Computed values

Q: What does PBEsol+SOC give for a neutral Al monovacancy (4-fold site) in MgInAlO<sub>4</sub> [No. 8] (28-atom simulation cell)?
A: The net spin moment of the cell is 2.998 μB, the largest spin moment on one atom is 0.595 μB and the largest orbital moment on one atom, in size is 0.002 μB.

Task: estimate the DFT-r2SCAN result for Y<sub>8</sub>As<sub>4</sub>P<sub>3</sub>S [No. 166].
Answer: density of states within about 0.4 eV of the Fermi level 0.161 states/eV per atom

Q: What does rev-vdW-DF2 give for the Ag<sub>2</sub>In (001) surface [No. 62] (slab thickness = 13.2 Å)?
A: The work function is 4.35 eV.

Task: estimate the DFT-PBEsol result for a neutral Co-on-Pt antisite in Sc2Co3Pt [P63/mmc] (36-atom cell).
Answer: density of states within about 0.4 eV of the Fermi level 1.047 states/eV per atom, spin polarisation near the Fermi level -29.68 %, net spin moment of the cell 16.6 μB and largest spin moment on one atom 1.109 μB

Task: estimate the r²SCAN+SOC result for the Ti<sub>3</sub>Se (110) surface [No. 82] (slab thickness = 14.2 Å).
Answer: density of states within about 0.2 eV of the Fermi level 0.926 states/eV per atom

Q: What does DD-RSH-CAM give for Ru at the Cu position in chalcopyrite CuAlSe<sub>2</sub> [No. 122] (substitution level 1/8)?
A: The calculated widest gap near the Fermi level is 2.385 eV, the calculated gap between filled and empty levels is 2.385 eV, the net spin moment of the cell is 3 μB and the largest spin moment on one atom is 2.229 μB.
Experiment gives undoped CuAlSe2 (chalcopyrite, I-42d) a band gap of 2.65 eV (110 K).

Task: estimate the BEEF-vdW result for Zn substituting for Ni in NiAl3 [Pmmm] (1 in 8) (remark: doubtful: it includes the strain energy of another functional's geometry).
Answer: substitution energy 1.22 eV

Q: What does DFT-r2SCAN give for V<sub>3</sub>Mo<sub>2</sub>Pd [No. 123]?
A: The lattice constant a is 3.079 Å, the lattice constant c is 9.080 Å, the density is 8.706 g/cm³, the mean distance to the nearest neighbour is 2.617 Å and the shortest distance between two atoms is 2.581 Å.

Task: estimate the HSE03 result for WRh<sub>7</sub> [No. 225].
Answer: density of states within about 0.4 eV of the Fermi level 0.747 states/eV per atom

Q: What does DFT-HSE06 give for a sheet of Bi<sub>3</sub>InSb<sub>2</sub>Te<sub>9</sub> (remark: doubtful)?
A: The ionization energy is 5.47 eV.

Task: estimate the DFT-PBEsol result for a neutral Au monovacancy (site 1 of 5) in TiAu<sub>9</sub> [No. 12] (30-atom simulation cell).
Answer: density of states within about 0.4 eV of the Fermi level 0.467 states/eV per atom

Task: estimate the DFT-r2SCAN result for the HfS (110) surface [No. 109] (slab thickness = 8.3 Å).
Answer: ionization energy 2.81 eV

Task: estimate the r²SCAN+rVV10 result for Lu at the Ta position in rhombohedral double perovskite Ba<sub>2</sub>BiTaO<sub>6</sub> (substitution level 1/4).
Answer: substitution energy 2.38 eV

Q: What does rMS-RPBEl give for Bi substituting for Sb in CaCu2Sb2O4Se2 [C2/m] (1 in 8) (remark: doubtful: it includes the strain energy of another functional's geometry)?
A: The substitution energy is 0.40 eV.

Q: What does HSEsol give for Pb<sub>2</sub>CdSe<sub>2</sub>Te [No. 164]?
A: The calculated widest gap near the Fermi level is 0.888 eV and the calculated gap between filled and empty levels is 0.888 eV.

Task: estimate the r²SCAN+D3(BJ) result for a neutral Ta monovacancy in TaSn<sub>2</sub>S<sub>2</sub>Se<sub>4</sub> [No. 156] (36-atom simulation cell).
Answer: density of states within about 0.4 eV of the Fermi level 0.214 states/eV per atom

Q: What does PBEsol+DMFT give for a neutral Co vacancy in Rh7Co [Fm-3m] (32-atom cell) (remark: not the ground state)?
A: The largest lasting moment of a d shell in the paramagnet is 1.392 μB and the largest instantaneous moment of a d shell is 1.890 μB.

Task: estimate the AM05 result for Ca<sub>5</sub>Ag<sub>2</sub>Al [No. 69].
Answer: density of states within about 0.4 eV of the Fermi level 0.699 states/eV per atom

Task: estimate the PBE0@PBE result for Sr<sub>6</sub>N<sub>2</sub>BiSb [No. 225].
Answer: calculated band gap 1.77 eV

Q: What does PET-OMat-S+D3(BJ) (machine-learned potential) give for Fe at the Cd position in chalcopyrite CdGeAs<sub>2</sub> (substitution level 1/8)?
A: The substitution energy is 0.87 eV.

Task: estimate the r²SCAN+D3(BJ)-ATM result for a sheet of OsO<sub>2</sub>Cl<sub>2</sub> [No. 139] (2-layer) (remark: doubtful).
Answer: work function 7.05 eV

Q: What does HSE12s give for La4Pt3Ni [Pmm2]?
A: The density of states within about 0.4 eV of the Fermi level is 0.652 states/eV per atom.

Task: estimate the DFT-PBEsol result for Sc<sub>6</sub>GeTe<sub>5</sub> [No. 12].
Answer: density of states within about 0.4 eV of the Fermi level 0.556 states/eV per atom, shear modulus (Hill average) 37.30 GPa, Young's modulus (Hill average) 94.78 GPa, Poisson's ratio (Hill average) 0.271, longitudinal speed of sound in a polycrystal 4.566 km/s and transverse speed of sound in a polycrystal 2.561 km/s

Task: estimate the DD-r²SCANH result for Hg at the Zn position in AgZn<sub>2</sub>InS<sub>4</sub> [No. 121] (substitution level 1/10).
Answer: calculated widest gap near the Fermi level 2.427 eV and calculated gap between filled and empty levels 2.427 eV
Measurements on undoped Ag0.5In0.5ZnS2 (alloy) find an optical gap of 1.95 eV (solid solution of ZnS and AgInS2).